We ran RPBE on rescaled r2SCAN geometries on C_i diffusion in hafnium diboride [P6/mmm, No. 191] (remark: not checked against measurements) and found that its classical (001) in-plane migration barrier (no ZPE) is 1.29 eV and its Em in the (001) plane (incl. r2SCAN ZPE) is 1.24 eV.